Computed values

At the DFT-PBEsol level, the band of the umbrella of CH3 bonded to Si (3 modes per cell) at the reacting site before the step O-SiMe3* + Al2Me6 → O-Al2Me5* + SiMe4 (earlier: SiMe3(NMe2) binds at O-H and loses NMe2 as HNMe2) on hydroxylated α-Al2O3(0001), with 15.3 bridging OH per nm² (1.4 nm² cell) (remark: not checked against measurements) shows a per-cell infrared absorption intensity for light polarized normal to the surface of 34 km/mol.
According to DFT-PBEsol, the band of the symmetric N-C stretch of CH3 bonded to N (3 modes per cell) at the reacting site after the step La-O-H* + Hf(NMe2)4 → La-O-Hf(NMe2)3* + HNMe2 (earlier: LaCp3 binds at O-H and loses Cp as CpH, then H2O replaces the grafted group's Cp with OH, releasing CpH (twice)) on Q³ α-cristobalite SiO$_2$(101) surface (4.9 SiOH nm⁻²) (1.6 nm² cell) (remark: not checked against measurements; another conformer than in r2SCAN+rVV10; other bonds also changed, which the equation doesn't show; the product may have lower forms) has a per-cell infrared absorption intensity for light polarized normal to the surface of 46 km/mol.
At the DFT-PBEsol level, the band of the umbrella of CH3 bonded to N (mixed with the antisymmetric deformation of CH3 bonded to N; 8 modes per cell) at the reacting site after the step Ti(NMe2)4 → Ti(NMe2)3* + NMe2* on Ru(0001), with a quarter layer of O in hcp hollows (2×2) (1.0 nm² cell) (remark: not checked against measurements; the product may have lower forms) shows a per-cell infrared absorption intensity for light polarized normal to the surface of 1.0 km/mol.
At the r2SCAN+rVV10 level, the band of the rock of NH2 bonded to Si (mixed with the twist of NH2 bonded to Hf and Si; the higher in wavenumber of 2 such; one mode per cell) at the reacting site after the step N-H* + N-Hf(NH2)3* → (N)2Hf(NH2)2* + NH3 (earlier: HfCl4 binds at N-H and loses Cl as HCl, then NH3 replaces the grafted group's Cl with NH2, releasing HCl (three times)) on NH$_2$/NH-terminated β-Si$_3$N$_4$(0001) (6.0 NH$_2$ nm⁻², 6.0 NH nm⁻²) (1.5 nm² cell) (remark: not checked against measurements; the product may have lower forms) shows a per-cell infrared absorption intensity for light polarized normal to the surface of 0.5 km/mol.
At the r2SCAN+rVV10 level, the band of the antisymmetric C-H stretch of CH3 bonded to Si (2 modes per cell) at the reacting site after the step SiH3CH3(g) → SiH2CH3* + H* (at an adatom and the nearest rest atom (bare Si and bare Si)) on clean Si(111)-2×2 with adatoms (1.5 nm² cell) (remark: not checked against measurements; the product may have lower forms) shows a per-cell infrared absorption intensity for light polarized normal to the surface of 1.4 km/mol.
According to r2SCAN+rVV10, the band of the bend of OH bonded to Al and Hf (mixed with the Al-C stretch of CH3 bonded to Al and Hf; the lower in wavenumber of 2 such; one mode per cell) at the reacting site after the step O-H* + AlMe3 → O-AlMe2* + CH4 on hydroxylated monoclinic HfO$_2$($\bar{1}$11) slab carrying 2.3 bridging and 2.3 terminal OH groups per square nanometer (1.3 nm² cell) (remark: not checked against measurements; the product may have lower forms) has a per-cell infrared absorption intensity for light polarized normal to the surface of 2.6 km/mol.
At the r2SCAN+rVV10 level, the band of the symmetric Rh-C stretch of C bonded to O and three Rh (mixed with the skeletal bend at Rh bonded to C and 9 Rh; motion of the slab's own bonds; one mode per cell) at the reacting site after the step CoCp(CO)2 → Co(C5H5)(CO)* + CO* on clean Rh(111) surface (1.0 nm² cell) (remark: not checked against measurements; the product may have lower forms) shows a per-cell infrared absorption intensity for light polarized normal to the surface of 0.0 km/mol.
At the DFT-PBEsol level, the band of the rock of CH2 bonded to C and Zn (mixed with the rock of CH3 bonded to C; one mode per cell) at the reacting site before the step ZnEt* → Zn* + Et* (earlier: ZnEt2 dissociates at its bond to Et) on bare Ir(111) (1.0 nm² cell) (remark: not checked against measurements) shows a per-cell infrared absorption intensity for light polarized normal to the surface of 0.2 km/mol.
According to rev-vdW-DF2, the band of the bend of GeH bonded to three Ge (one mode per cell) at the reacting site after the step SiH2Cl2(g) → SiHCl2* + H* (at the two atoms of one dimer (bare Ge and bare Ge)) on clean, 2×1-reconstructed (001) face of germanium (2.6 nm² cell) (remark: not checked against measurements; the product may have lower forms) has a per-cell infrared absorption intensity for light polarized normal to the surface of 0.2 km/mol.
At the DFT-PBEsol level, the band of the rock of CH3 bonded to Al (2 modes per cell) at the reacting site after the step O-H* + O-AlMe2* → (O)2AlMe* + CH4 (earlier: AlMe3 monomer binds at O-H and loses Me as CH4) on amorphous InGaZnO$_4$ surface with 6.9 OH groups per nm² (1.2 nm² cell) (remark: not checked against measurements; one small patch, and a learned potential made the glass; another conformer than in r2SCAN+rVV10; the product may have lower forms; rough, from few k-points) shows an IR intensity per cell summed over both in-plane directions of 250 km/mol.
According to r2SCAN+rVV10, the band of the Si-C stretch of CH3 bonded to Si (one mode per cell) at the reacting site after the step SiHMe3 → SiMe3* + H* on clean Mo(110) surface (1.1 nm² cell) (remark: not checked against measurements; the product may have lower forms) has a per-cell infrared absorption intensity for light polarized normal to the surface of 3.3 km/mol.